HSE06 on r2SCAN geometries gives an O atom (bonded to 4 In; 2.98 Å from the defect) at interstitial H (charge -1; as a hydroxyl; nearest metals In at 2.6 Å, In at 2.6 Å, In at 2.7 Å, Zn at 2.9 Å and In at 2.9 Å) in amorphous indium-zinc oxide (5:1 In:Zn) (remark: such values missed their lab check; a learned potential made the glass; it may ionize in a larger cell; metals trap two of the electrons, and in HSE06 such forms are almost never as stable as charge +1; includes a lasting rearrangement of the glass) an electric quadrupole coupling constant C_Q of the O-17 nucleus of -2.07 MHz.
r²SCAN gives an O atom (bonded to 1 In, 1 Ga and 1 Zn; 2.67 Å from the defect) at an O vacancy (charge +2; the missing O was bonded to 2 In and 2 Zn; nearest metals In at 2.0 Å, In at 2.2 Å, Zn at 2.6 Å, Zn at 2.9 Å and Zn at 3.1 Å) in non-crystalline In–Ga–Zn oxide with [In]:[Ga]:[Zn] = 3:1:1 (remark: such values missed their lab check; a learned potential made the glass; includes a lasting rearrangement of the glass) an electric quadrupole coupling constant C_Q of the O-17 nucleus of 5.84 MHz and a quadrupolar asymmetry of 0.59.
r²SCAN predicts that an O atom (bonded to 2 In, 1 Ga and 1 Zn; 3.98 Å from the defect) at interstitial H (charge +1; as a hydroxyl; nearest metals Zn at 2.3 Å, In at 2.4 Å, Ga at 2.6 Å, In at 2.6 Å and Ga at 2.8 Å) in non-crystalline In–Ga–Zn oxide with [In]:[Ga]:[Zn] = 1:2:1 (remark: such values missed their lab check; a learned potential made the glass; the sign means little, as η is near 1) has an electric quadrupole coupling constant C_Q of the O-17 nucleus of -2.74 MHz and a quadrupolar asymmetry of 0.92.
HSE06 on r2SCAN geometries predicts that an O atom (bonded to 3 In; to 3 In and 1 Zn without the defect; 3.38 Å from the defect) at an O vacancy with one H 2.9 Å away (charge -1; as H on metal; the missing O was bonded to 2 In and 2 Ga; the metals nearest to the vacant site are Zn at 0.9 Å, In at 2.2 Å, In at 2.4 Å, Ga at 2.6 Å and Zn at 3.4 Å) in non-crystalline In–Ga–Zn oxide with [In]:[Ga]:[Zn] = 2:3:1 (remark: such values missed their lab check; a learned potential made the glass; metals trap two of the electrons, and in HSE06 such forms are almost never as stable as charge +1) has an electric quadrupole coupling constant C_Q of the O-17 nucleus of 6.28 MHz.
HSE06 on r2SCAN geometries predicts that an O atom (bonded to 1 Ga and 2 Zn; to 1 Ga and 3 Zn without the defect; 3.19 Å from the defect) at interstitial H (charge -1; as a hydroxyl; nearest metals Ga at 2.4 Å, Zn at 2.5 Å, Zn at 3.1 Å, Ga at 3.1 Å and Zn at 3.2 Å) in amorphous Ga-Zn oxide (Ga:Zn = 2:1) (remark: such values missed their lab check; a learned potential made the glass; it may ionize in a larger cell; metals trap two of the electrons) has an electric quadrupole coupling constant C_Q of the O-17 nucleus of 5.07 MHz.
HSE06 on r2SCAN geometries predicts that an O atom (bonded to 2 In and 2 Zn; 3.18 Å from the defect) at an O vacancy with one H 2.2 Å away (charge -1; as H on metal; the missing O was bonded to 2 In and 2 Ga; the metals nearest to the vacant site are In at 1.5 Å, Zn at 1.7 Å, In at 2.3 Å, Ga at 2.8 Å and Ga at 3.7 Å) in amorphous In-Ga-Zn oxide (In:Ga:Zn = 4:2:3) (remark: such values missed their lab check; a learned potential made the glass; metals trap two of the electrons, and in HSE06 such forms are almost never as stable as charge +1) has an electric quadrupole coupling constant C_Q of the O-17 nucleus of 1.24 MHz.
r2SCAN with semicore states predicts that an O atom (bonded to 3 In and 1 Zn at 2.10 to 2.20 Å) in amorphous indium-zinc oxide (2:1 In:Zn) (sample 3, generated by quenching, no defect introduced) (remark: such values missed their lab check; a learned potential made the glass) has an electric quadrupole coupling constant C_Q of the O-17 nucleus of -2.62 MHz.
r²SCAN gives an O atom (bonded to 3 In, 1 Ga and 1 Zn; to 3 In and 1 Zn without the defect; 3.27 Å from the defect) at interstitial H (charge +1; as a hydroxyl; nearest metals Ga at 2.7 Å, In at 2.7 Å, In at 2.8 Å, In at 2.9 Å and In at 3.0 Å) in amorphous In-Ga-Zn oxide (In:Ga:Zn = 4:1:1) (remark: such values missed their lab check; a learned potential made the glass; includes a lasting rearrangement of the glass) an electric quadrupole coupling constant C_Q of the O-17 nucleus of 3.09 MHz and a quadrupolar asymmetry of 0.22.
HSE06 on r2SCAN geometries predicts that an O atom (bonded to 3 In and 1 Ga; 3.19 Å from the defect) at an O vacancy (charge +2; the missing O was bonded to 2 In and 1 Ga; nearest metals In at 2.0 Å, In at 2.1 Å, Ga at 2.4 Å, In at 2.9 Å and Ga at 3.4 Å) in amorphous indium-gallium oxide (2:1 In:Ga) (remark: such values missed their lab check; a learned potential made the glass; includes a lasting rearrangement of the glass) has an electric quadrupole coupling constant C_Q of the O-17 nucleus of -3.26 MHz.
HSE06 on r2SCAN geometries gives an O atom (bonded to 3 In and 1 Ga; 3.60 Å from the defect) at an O vacancy holding two H (charge 0; as two H on metals; the missing O was bonded to 3 In and 1 Ga; nearest metals Ga at 2.1 Å, In at 2.2 Å, In at 2.2 Å, In at 2.3 Å and In at 3.6 Å) in amorphous indium-gallium oxide (3:1 In:Ga) (remark: such values missed their lab check; a learned potential made the glass) an electric quadrupole coupling constant C_Q of the O-17 nucleus of -3.17 MHz.
LAK on r2SCAN geometries predicts that an O atom (bonded to 2 Ga and 2 Zn; 2.99 Å from the defect) at an O vacancy holding one H (charge -1; as H on metal; the missing O was bonded to 2 Ga and 2 Zn; nearest metals Zn at 1.8 Å, Zn at 2.2 Å, Ga at 2.7 Å, Ga at 3.1 Å and Ga at 3.4 Å) in non-crystalline In–Ga–Zn oxide with [In]:[Ga]:[Zn] = 1:3:6 (remark: such values missed their lab check; a learned potential made the glass; it may ionize in a larger cell; metals trap two of the electrons, and in HSE06 such forms are almost never as stable as charge +1) has an electric quadrupole coupling constant C_Q of the O-17 nucleus of -2.52 MHz.
LAK on r2SCAN geometries predicts that an O atom (bonded to 1 In and 3 Zn; 3.52 Å from the defect) at an O vacancy (charge +2; the missing O was bonded to 1 In and 3 Zn; nearest metals Zn at 2.0 Å, Zn at 2.1 Å, Zn at 2.5 Å, In at 2.8 Å and In at 2.9 Å) in amorphous In-Zn oxide (In:Zn = 1:2) (remark: such values missed their lab check; a learned potential made the glass; includes a lasting rearrangement of the glass) has an electric quadrupole coupling constant C_Q of the O-17 nucleus of -1.65 MHz.
HSE06 on r2SCAN geometries predicts that an O atom (bonded to 3 Ga; 2.86 Å from the defect) at interstitial H (charge -1; as a hydroxyl; nearest metals Ga at 2.5 Å, Ga at 2.6 Å, In at 2.6 Å, Ga at 2.8 Å and In at 2.8 Å) in amorphous indium-gallium oxide (1:2 In:Ga) (remark: such values missed their lab check; a learned potential made the glass; metals trap two of the electrons, and in HSE06 such forms are almost never as stable as charge +1; includes a lasting rearrangement of the glass) has an electric quadrupole coupling constant C_Q of the O-17 nucleus of 5.22 MHz.
LAK on r2SCAN geometries gives an O atom (bonded to 3 In and 1 Zn; 2.89 Å from the defect) at interstitial H (charge -1; as a hydroxyl; nearest metals In at 2.5 Å, In at 2.6 Å, In at 2.7 Å, In at 2.7 Å and In at 3.0 Å) in non-crystalline In–Ga–Zn oxide with [In]:[Ga]:[Zn] = 10:1:1 (remark: such values missed their lab check; a learned potential made the glass; it may ionize in a larger cell; metals trap two of the electrons, and in HSE06 such forms are almost never as stable as charge +1; includes a lasting rearrangement of the glass) an electric quadrupole coupling constant C_Q of the O-17 nucleus of 3.18 MHz.
LAK on r2SCAN geometries predicts that an O atom (bonded to 2 Ga and 2 Zn; 2.64 Å from the defect) at interstitial H (charge -1; as H on metal; nearest metals Zn at 1.7 Å, Zn at 1.9 Å, In at 2.3 Å, Ga at 2.4 Å and Zn at 3.1 Å) in non-crystalline In–Ga–Zn oxide with [In]:[Ga]:[Zn] = 5:1:3 (remark: such values missed their lab check; a learned potential made the glass; usually not the lowest form at this charge) has an electric quadrupole coupling constant C_Q of the O-17 nucleus of 2.80 MHz.
HSE06 on r2SCAN geometries gives an O atom (bonded to 1 In and 3 Zn; 3.48 Å from the defect) at an O vacancy with one H 3.9 Å away (charge -1; as H on metal; the missing O was bonded to 1 In and 3 Zn; the metals nearest to the vacant site are Zn at 1.5 Å, Zn at 1.7 Å, Zn at 1.8 Å, Zn at 2.6 Å and Zn at 2.9 Å) in amorphous indium-zinc oxide (1:3 In:Zn) (remark: such values missed their lab check; a learned potential made the glass; metals trap two of the electrons, and in HSE06 such forms are almost never as stable as charge +1; the sign means little, as η is near 1) an electric quadrupole coupling constant C_Q of the O-17 nucleus of 2.23 MHz.